DFT results

crystal & space group & system & theory & result \\
\hline
rutile GeO2 & P42/mnm & +4.5% shear strain between [001] and [110] & HSE12s & wavenumber of the lowest-lying optical phonon at the Brillouin zone centre (negative if imaginary) 180.0 cm⁻¹ \\
Ba2FeO2F2 & I4/mmm & - & DFT-PBEsol & wavenumber of the lowest-lying optical phonon at the Brillouin zone centre (negative if imaginary) 88.36 cm⁻¹ \\
Ga2AlP2Sb & P3m1 & at 6 gigapascals & DFT-r2SCAN & wavenumber of the lowest-lying optical phonon at the Brillouin zone centre (negative if imaginary) 49.46 cm⁻¹; lattice thermal conductivity (κ_xx + κ_yy + κ_zz)/3 at room temperature 24.26 W/(m K); κ_L (⊥ c, 300 K) 28.66 W/(m K); κ_L along the c axis at room temperature 15.48 W/(m K); direction-averaged lattice contribution to the thermal conductivity at room temperature with every element isotopically pure 24.77 W/(m K) \\
Cd3HgS2Se2 & P3m1 & - & DFT-PBEsol & wavenumber of the lowest-lying optical phonon at the Brillouin zone centre (negative if imaginary) 22.36 cm⁻¹; lattice thermal conductivity (κ_xx + κ_yy + κ_zz)/3 at room temperature 1.944 W/(m K); κ_L (⊥ c, 300 K) 2.279 W/(m K); κ_L along the c axis at room temperature 1.276 W/(m K); direction-averaged lattice contribution to the thermal conductivity at room temperature with every element isotopically pure 1.979 W/(m K) \\
Li2AgPS4 & I-42m & - & DFT-r2SCAN & wavenumber of the lowest-lying optical phonon at the Brillouin zone centre (negative if imaginary) 52.37 cm⁻¹; direction-averaged optical dielectric constant 4.870; directionally averaged long-wavelength refractive index 2.207; Δn (n_e − n_o) -0.182 \\
Pb5HgSe4Te2 & P-6m2 & - & DFT-PBEsol & wavenumber of the lowest-lying optical phonon at the Brillouin zone centre (negative if imaginary) 11.78 cm⁻¹ \\
TiSiC2 & R3m & - & PET-OMAD-S (machine-learned potential) & wavenumber of the lowest-lying optical phonon at the Brillouin zone centre (negative if imaginary) 159.0 cm⁻¹ \\
PdPtAgAl & I4/mmm & - & SevenNet-0 (machine-learned potential) & wavenumber of the lowest-lying optical phonon at the Brillouin zone centre (negative if imaginary) 77.32 cm⁻¹ \\
Li2Al & Cmcm & lattice parameters set to Li2Ga values & SevenNet-0 (machine-learned potential) & wavenumber of the lowest-lying optical phonon at the Brillouin zone centre (negative if imaginary) 97.31 cm⁻¹ \\
MoW2N6 & C222 & - & r2SCAN+D3(BJ) & wavenumber of the lowest-lying optical phonon at the Brillouin zone centre (negative if imaginary) -27.19 cm⁻¹ \\
VCuGa2 & P4/mmm & - & DFT-HSE06 & wavenumber of the lowest-lying optical phonon at the Brillouin zone centre (negative if imaginary) 150.5 cm⁻¹ \\
Li2CaSiSe4 & I-4 & - & DFT-PBEsol & wavenumber of the lowest-lying optical phonon at the Brillouin zone centre (negative if imaginary) 49.90 cm⁻¹; direction-averaged optical dielectric constant 4.728; directionally averaged long-wavelength refractive index 2.174; Δn (n_e − n_o) 0.029 \\